According to DFT (r2SCAN), a neutral Se vacancy (VSe) (next to 2 Ge and 1 Sn) in a sheet of Ge6SnSe8 (vs. pure elements, 30 atoms/cell) (remark: doubtful: it includes the strain energy of another functional's geometry) has a formation energy of 1.4 eV.